| formula | space group | method | remark | energy of mixing ΔE_mix (reference states: ZnIn2O4 and CdIn2O4, both in space group Fd-3m) [meV/atom] |
|---|---|---|---|---|
| ZnCdIn4O8 | F-43m | DFT-r2SCAN | doubtful: it includes the strain energy of another functional's geometry | 11.59 |